MgCdHg2Te4 [Pmm2] / r2SCANh / calculated band-gap energy: 1.12 eV
monoclinic Li2TaNbN4 [C2/m], (010) facet, t_film = 6.1 Å / DFT (LDA) / calculated band-gap energy: 1.48 eV
monoclinic W2MoSi6 [C2/m], (110) facet, t_film = 8.5 Å / DFT-PBE / calculated band-gap energy: 0.00 eV
tetragonal ZrO2, (100) facet, t_film = 5.4 Å / DFT-HSE06 / calculated band-gap energy: 4.11 eV; vs measured: bulk ZrO2 (tetragonal, P42/nmc): band gap 5.8 eV